crystal  system  functional  remark  result
gaseous TeCl4  name: tellurium tetrachloride  G0W0@ωB97X-D3(BJ)//ωB97X-D3(BJ)  -  binding energy of occupied level 1 (counted from the highest, with levels of like energy grouped) 10.5 eV
gaseous ZrHF2  name: difluorohydridozirconium  G0W0@ωB97X-D3(BJ)//ωB97X-D3(BJ)  not checked against measurements  binding energy of occupied level 1 (counted from the highest, with levels of like energy grouped) 8.0 eV; binding energy of occupied level 2 (counted from the highest, with levels of like energy grouped) 11.0 eV; binding energy of occupied level 3 (counted from the highest, with levels of like energy grouped) 14.9 eV; binding energy of occupied level 4 (counted from the highest, with levels of like energy grouped) 15.2 eV; binding energy of occupied level 5 (counted from the highest, with levels of like energy grouped) 15.6 eV; binding energy of occupied level 6 (counted from the highest, with levels of like energy grouped) 16.0 eV
gaseous ReO2(NH2)  name: amidodioxorhenium  G0W0@ωB97X-D3(BJ)//ωB97X-D3(BJ)  not checked against measurements  binding energy of occupied level 1 (counted from the highest, with levels of like energy grouped) 8.8 eV; binding energy of occupied level 2 (counted from the highest, with levels of like energy grouped) 11.8 eV; binding energy of occupied level 3 (counted from the highest, with levels of like energy grouped) 11.8 eV; binding energy of occupied level 4 (counted from the highest, with levels of like energy grouped) 12.5 eV; binding energy of occupied level 5 (counted from the highest, with levels of like energy grouped) 13.3 eV; binding energy of occupied level 6 (counted from the highest, with levels of like energy grouped) 13.9 eV
gaseous RhMeCl2  name: dichloro(methyl)rhodium  G0W0@ωB97X-D3(BJ)//ωB97X-D3(BJ)  not checked against measurements; a ground state's spin is unsure  binding energy of occupied level 1 (counted from the highest, with levels of like energy grouped) 9.8 eV; binding energy of occupied level 2 (counted from the highest, with levels of like energy grouped) 10.4 eV; binding energy of occupied level 3 (counted from the highest, with levels of like energy grouped) 10.5 eV; binding energy of occupied level 4 (counted from the highest, with levels of like energy grouped) 10.8 eV; binding energy of occupied level 5 (counted from the highest, with levels of like energy grouped) 11.3 eV; binding energy of occupied level 6 (counted from the highest, with levels of like energy grouped) 11.5 eV
gaseous WCl5(OH2)  name: aquapentachlorotungsten  G0W0@ωB97X-D3(BJ)//ωB97X-D3(BJ)  not checked against measurements  binding energy of occupied level 1 (counted from the highest, with levels of like energy grouped) 8.5 eV; binding energy of occupied level 2 (counted from the highest, with levels of like energy grouped) 10.8 eV; binding energy of occupied level 3 (counted from the highest, with levels of like energy grouped) 11.1 eV; binding energy of occupied level 4 (counted from the highest, with levels of like energy grouped) 11.4 eV; binding energy of occupied level 5 (counted from the highest, with levels of like energy grouped) 11.6 eV; binding energy of occupied level 6 (counted from the highest, with levels of like energy grouped) 12.2 eV
gaseous Zr(MeCp)Me  name: methyl(methylcyclopentadienyl)zirconium  G0W0@ωB97X-D3(BJ)//ωB97X-D3(BJ)  not checked against measurements  binding energy of occupied level 1 (counted from the highest, with levels of like energy grouped) 5.9 eV; binding energy of occupied level 2 (counted from the highest, with levels of like energy grouped) 6.3 eV; binding energy of occupied level 3 (counted from the highest, with levels of like energy grouped) 8.6 eV; binding energy of occupied level 4 (counted from the highest, with levels of like energy grouped) 9.0 eV; binding energy of occupied level 5 (counted from the highest, with levels of like energy grouped) 9.2 eV; binding energy of occupied level 6 (counted from the highest, with levels of like energy grouped) 12.7 eV
gaseous Bi(SH)  name: (sulfanyl)bismuth  G0W0@ωB97X-D3(BJ)//ωB97X-D3(BJ)  not checked against measurements  binding energy of occupied level 1 (counted from the highest, with levels of like energy grouped) 7.8 eV; binding energy of occupied level 2 (counted from the highest, with levels of like energy grouped) 8.5 eV; binding energy of occupied level 3 (counted from the highest, with levels of like energy grouped) 9.6 eV; binding energy of occupied level 4 (counted from the highest, with levels of like energy grouped) 10.4 eV; binding energy of occupied level 5 (counted from the highest, with levels of like energy grouped) 10.8 eV; binding energy of occupied level 6 (counted from the highest, with levels of like energy grouped) 13.5 eV
gaseous GeCl(OH)2  name: chlorodihydroxogermanium  G0W0@ωB97X-D3(BJ)//ωB97X-D3(BJ)  not checked against measurements  binding energy of occupied level 1 (counted from the highest, with levels of like energy grouped) 9.4 eV; binding energy of occupied level 2 (counted from the highest, with levels of like energy grouped) 11.9 eV; binding energy of occupied level 3 (counted from the highest, with levels of like energy grouped) 12.0 eV; binding energy of occupied level 4 (counted from the highest, with levels of like energy grouped) 12.2 eV; binding energy of occupied level 5 (counted from the highest, with levels of like energy grouped) 12.7 eV; binding energy of occupied level 6 (counted from the highest, with levels of like energy grouped) 12.7 eV
gaseous Ga(OiPr)  name: isopropoxogallium  G0W0@ωB97X-D3(BJ)//ωB97X-D3(BJ)  -  binding energy of occupied level 1 (counted from the highest, with levels of like energy grouped) 9.2 eV
gaseous Ni(CO)3(NH3)  name: amminetricarbonylnickel  G0W0@ωB97X-D3(BJ)//ωB97X-D3(BJ)  not checked against measurements  binding energy of occupied level 1 (counted from the highest, with levels of like energy grouped) 7.5 eV; binding energy of occupied level 2 (counted from the highest, with levels of like energy grouped) 8.4 eV; binding energy of occupied level 3 (counted from the highest, with levels of like energy grouped) 12.7 eV; binding energy of occupied level 4 (counted from the highest, with levels of like energy grouped) 14.2 eV; binding energy of occupied level 5 (counted from the highest, with levels of like energy grouped) 15.4 eV; binding energy of occupied level 6 (counted from the highest, with levels of like energy grouped) 15.8 eV
gaseous SnH2(OH)  name: dihydrido(hydroxo)tin  G0W0@ωB97X-D3(BJ)//ωB97X-D3(BJ)  not checked against measurements  binding energy of occupied level 1 (counted from the highest, with levels of like energy grouped) 8.6 eV; binding energy of occupied level 2 (counted from the highest, with levels of like energy grouped) 11.2 eV; binding energy of occupied level 3 (counted from the highest, with levels of like energy grouped) 11.6 eV; binding energy of occupied level 4 (counted from the highest, with levels of like energy grouped) 12.2 eV; binding energy of occupied level 5 (counted from the highest, with levels of like energy grouped) 12.2 eV; binding energy of occupied level 6 (counted from the highest, with levels of like energy grouped) 12.6 eV
gaseous PtMe3(NH2)  name: amidotrimethylplatinum  G0W0@ωB97X-D3(BJ)//ωB97X-D3(BJ)  not checked against measurements  binding energy of occupied level 1 (counted from the highest, with levels of like energy grouped) 8.5 eV; binding energy of occupied level 2 (counted from the highest, with levels of like energy grouped) 8.5 eV; binding energy of occupied level 3 (counted from the highest, with levels of like energy grouped) 9.8 eV; binding energy of occupied level 4 (counted from the highest, with levels of like energy grouped) 10.8 eV; binding energy of occupied level 5 (counted from the highest, with levels of like energy grouped) 12.0 eV; binding energy of occupied level 6 (counted from the highest, with levels of like energy grouped) 12.4 eV
gaseous CHF2O  name: difluoromethoxy radical  G0W0@ωB97X-D3(BJ)//ωB97X-D3(BJ)  not checked against measurements  binding energy of occupied level 1 (counted from the highest, with levels of like energy grouped) 13.5 eV; binding energy of occupied level 2 (counted from the highest, with levels of like energy grouped) 14.2 eV; binding energy of occupied level 3 (counted from the highest, with levels of like energy grouped) 14.6 eV; binding energy of occupied level 4 (counted from the highest, with levels of like energy grouped) 15.8 eV; binding energy of occupied level 5 (counted from the highest, with levels of like energy grouped) 15.8 eV; binding energy of occupied level 6 (counted from the highest, with levels of like energy grouped) 16.5 eV
gaseous RuCpEt(CO)2  name: dicarbonyl(cyclopentadienyl)(ethyl)ruthenium  G0W0@ωB97X-D3(BJ)//ωB97X-D3(BJ)  not checked against measurements  binding energy of occupied level 1 (counted from the highest, with levels of like energy grouped) 8.2 eV; binding energy of occupied level 2 (counted from the highest, with levels of like energy grouped) 8.3 eV; binding energy of occupied level 3 (counted from the highest, with levels of like energy grouped) 8.9 eV; binding energy of occupied level 4 (counted from the highest, with levels of like energy grouped) 9.5 eV; binding energy of occupied level 5 (counted from the highest, with levels of like energy grouped) 10.0 eV; binding energy of occupied level 6 (counted from the highest, with levels of like energy grouped) 10.6 eV
gaseous V(tBu)Cl3  name: (tert-butyl)trichlorovanadium  G0W0@ωB97X-D3(BJ)//ωB97X-D3(BJ)  not checked against measurements  binding energy of occupied level 1 (counted from the highest, with levels of like energy grouped) 9.1 eV; binding energy of occupied level 2 (counted from the highest, with levels of like energy grouped) 9.7 eV; binding energy of occupied level 3 (counted from the highest, with levels of like energy grouped) 9.8 eV; binding energy of occupied level 4 (counted from the highest, with levels of like energy grouped) 11.1 eV; binding energy of occupied level 5 (counted from the highest, with levels of like energy grouped) 11.5 eV; binding energy of occupied level 6 (counted from the highest, with levels of like energy grouped) 11.5 eV
gaseous Pt(C2Me2)(CO)2  name: (2-butyne)dicarbonylplatinum  G0W0@ωB97X-D3(BJ)//ωB97X-D3(BJ)  not checked against measurements  binding energy of occupied level 1 (counted from the highest, with levels of like energy grouped) 8.4 eV; binding energy of occupied level 2 (counted from the highest, with levels of like energy grouped) 9.2 eV; binding energy of occupied level 3 (counted from the highest, with levels of like energy grouped) 9.2 eV; binding energy of occupied level 4 (counted from the highest, with levels of like energy grouped) 9.6 eV; binding energy of occupied level 5 (counted from the highest, with levels of like energy grouped) 10.2 eV; binding energy of occupied level 6 (counted from the highest, with levels of like energy grouped) 11.3 eV